{"formula": "gamma-indium monoselenide", "xc": "PBE+D3(BJ)", "cell volume per atom [Å^3/atom]": 29.3}
{"formula": "Hf4PtZn", "sg": "C2/m, No. 12", "xc": "GGA-PBE", "cell volume per atom [Å^3/atom]": 19.7}